Calculated properties

ThSi2-type yttrium disilicide / DFT-r2SCAN / hyperbolic bandwidth 0.00 eV / CIELAB chroma C*_ab 7 / L* colour parameter 84 / a* (+ red, − green) -1 / b* color value (+ yellow, − blue) 7 / plasma energy (minimum over polarisation directions) 5.32 eV
Ga₆Li₅ (space group Cmmm) / DFT-r2SCAN / hyperbolic bandwidth 0.00 eV / CIELAB chroma C*_ab 6 / L* colour parameter 83 / a* (+ red, − green) 2 / b* color value (+ yellow, − blue) -6 / plasma energy (minimum over polarisation directions) 3.31 eV